AlH2F* → AlHF* + H* on Al/Rh-terminated RhAl(110) | harmonic transition-state theory on optB88-vdW//rev-vdW-DF2 (remark: the same calculation in rev-vdW-DF2 missed its lab check on barriers) | log10 of the forward rate constant in s⁻¹ (200 °C): 12.9 | log10 of the forward rate constant in s⁻¹ (300 °C): 12.9 | log10 of the forward rate constant in s⁻¹ (400 °C): 12.9 | log10 of the reaction probability per collision from the gas (300 °C): 0.0
Si(100)-(2×1) slab fully H-capped at the dimers, one H per dimer atom, etch step H(g) → H (on the site's own Si), with the surface's Ge-Si parted (the first reaction of H• near the Si-Ge dimer bond of (*Ge)2(*GeH)SiH; Ge in place of three of the site's Si neighbours), 1.18 nm² cell | r²SCAN+rVV10 | zero-point correction to the reaction energy (from the separated reactants to the product): 0.20 eV
indium zinc oxide (amorphous, 1 In per 3 Zn), Zn atom (bonded to 4 O; 3.18 Å from the defect) at interstitial H (charge -1; as a hydroxyl; nearest metals Zn at 2.2 Å, Zn at 2.4 Å, Zn at 2.4 Å, Zn at 2.4 Å and Zn at 2.4 Å) | DFT (r2SCAN) (remark: such values missed their lab check; a learned potential made the glass; it may ionize in a larger cell; metals trap two of the electrons, and in HSE06 such forms are almost never as stable as charge +1) | quadrupole coupling C_Q of ⁶⁷Zn: 10.8 MHz | field-gradient asymmetry η: 0.85
melt-quenched amorphous InGaZnO4 (quench rate 3 K/ps), In atom (neighbours O at 2.05, 2.13, 2.14, 2.20, 2.24 and 2.64 Å; nearest metal Ga at 2.82 Å; 4.5 Å from the defect) at an O vacancy (charge +1; the missing O was bonded to 1 Ga and 2 Zn; nearest metals Ga at 1.5 Å, Zn at 2.0 Å, Zn at 2.0 Å, Ga at 2.9 Å and Ga at 3.0 Å) | LAK on r²SCAN geometries (remark: a learned potential made the glass; this form is never the stable one in HSE06) | net s spin on the atom (in its PAW sphere): 0.002 electrons | net p spin on the atom (in its PAW sphere): 0.002 electrons | net d spin on the atom (in its PAW sphere): 0.001 electrons
gas-phase dissociative ionization e⁻ + MeNHNH2 → NH2NHCH2 + H⁺ + 2 e⁻, parent molecule: methylhydrazine | ωB97M-V//ωB97X-D3(BJ) | thermochemical threshold energy at 0 K: 17.34 eV
CHOH* → COH* + H* on Al/Co-terminated CoAl(110) | RPBE//rev-vdW-DF2 (remark: no saddle, as the path falls straight to the products; the top lies below the separated reactants or products) | energy of the proposed path's top above the adsorbed reactant: -0.14 eV
the aqueous cleavage of the Si-N bond of Si(NH2)3-NHSi(CH3)3 (a cluster model of SiCN) by water (helped by H3PO4), 3 further explicit waters, etchant at 1 mol/L, associative path | r²SCAN-D4/SMD//B3LYP-D4 (remark: this method missed its lab check; the change with temperature is unreliable; the vibrations don't confirm a saddle; probably overstates the barrier, as another protonated group would leave first; ωB97M-V's Si-N barriers are far below those from measured etch rates) | log10 of the Eyring rate per bond in s⁻¹ (80 °C, 1 mol/L of etchant): 0.2 | log10 of the Eyring rate per bond in s⁻¹ (160 °C, 1 mol/L of etchant): 2.7
MgO, Cd-on-Mg substitution (Cd_Mg), neutral | DFT (r2SCAN) | distance from Cd to O (the 6 nearest O): 2.23 Å | stretching force constant between Cd and O (the 6 nearest O): 5.7 eV/Å²